Calculated properties

In2NP [P3m1] was studied in BEEF-vdW (remark: without LO-TO splitting), where its highest zone-center phonon equals 499 cm-1.
Sn$_3$Pb$_3$S$_2$Se$_4$ [C2] (under biaxial strain of -1% in the (010) plane) was studied in DFT-PBEsol (remark: without LO-TO splitting), where its highest zone-center phonon equals 211 cm-1.
Within DFT-PBEsol, Ba3As2P4N8O6 [P-1] (+2.4% uniaxial strain along [001]) (remark: without LO-TO splitting) is found to have a highest zone-center phonon of 1155 cm-1.
Na2LiRhH6 [P-3m1] (+1.6% biaxial strain in the (0001) plane) was studied in DFT-HSE06 (remark: without LO-TO splitting), where its highest zone-center phonon equals 1928 cm-1.